First-principles data

zinc-blende GeC in F-43m | AM05 | mixing energy relative to C and Ge in the Fd-3m structure: 417.3 meV/atom